Simulation summary

β-ZrF$_4$(100) bearing one additional ZrF$_4$ unit, ligand transfer F* + NbCl5 → Cl* + NbFCl4, which hands Cl to the added Zr atom (originally bonded to 6 F), 1.54 nm² surface cell / rev-vdW-DF2//r2SCAN+rVV10 (remark: not checked against measurements) / adsorption energy before reaction (negative if bound) -0.68 eV / reaction energy (from the separated reactants to the separated products) 0.07 eV / reaction energy (from the separated reactants to the adsorbed products, before desorption) -0.82 eV / desorption energy of the gaseous product 0.90 eV